Computed values

- CsVTe<sub>2</sub> [#15]: r2SCAN average distance from V to its 4 nearest neighbors 2.629 Å